Computed values

scalar-relativistic r²SCAN run on neutral Br atom interacting with a neutral Sb atom in vacuum, lowest electronic state found, interaction energy divided by the bare nuclear Coulomb repulsion (remark: not checked against measurements) finished: screening function (1.3 Å apart) = 0.00314, screening function (1.4 Å apart) = 0.00225, screening function (1.5 Å apart) = 0.00157, screening function (1.6 Å apart) = 0.00106, screening function (1.8 Å apart) = 0.000376, screening function (2 Å apart) = 5.29e-06
HSE06 ΔSCF on r²SCAN geometries run on amorphous In-Zn-O with In:Zn = 1:2, In atom (with a share of the trapped electrons; neighbours O at 2.15, 2.21, 2.24 and 2.62 Å; nearest metal Zn at 2.62 Å; 3.01 Å from the defect) at interstitial H (charge -1; as a hydroxyl; nearest metals Zn at 2.3 Å, Zn at 2.6 Å, Zn at 2.6 Å, Zn at 2.6 Å and Zn at 2.7 Å) (remark: not checked against measurements; a learned potential made the glass; it may ionize in a larger cell; metals trap two of the electrons, and in HSE06 such forms are almost never as stable as charge +1; without the cell's charged background, about 0.2 eV higher per unit of positive charge) finished: core-level In 3d binding-energy shift (relative to its element's mean in the defect-free film) = -0.43 eV
r²SCAN + Boltzmann transport with a constant mean free path run on RbAu4In2 (I4/mcm), r2SCAN structure (remark: not checked against measurements) finished: transverse orbital magnetoresistance Δρ/ρ (averaged over three axes, with field times mean free path at 100 T nm) = 8.5 %, transverse orbital magnetoresistance Δρ/ρ (averaged over three axes, with field times mean free path at 1000 T nm) = 160 %, longitudinal orbital magnetoresistance Δρ/ρ (averaged over three axes, with field times mean free path at 100 T nm) = 5.1 %, longitudinal orbital magnetoresistance Δρ/ρ (averaged over three axes, with field times mean free path at 1000 T nm) = 58 %
r²SCAN+rVV10//rev-vdW-DF2 run on SiH₃ on Si-terminated C54 TiSi₂(111) with a preadsorbed chlorine density of 7.3 × 10¹⁴ atoms/cm², slab area 1.36 × 10⁻¹⁴ cm² per cell (remark: the same calculation in rev-vdW-DF2 missed its lab check on clean surfaces; the surface itself rearranges; the layer rearranges into a lower form than its reference; an adsorbed state may be short-lived; the layer has a lower arrangement that the search missed; may include a further rebuilding of the surface) finished: formation energy (against SiH4(g) and H2(g)) = -0.46 eV, change in adsorption energy from the clean surface (positive if weaker) = -0.03 eV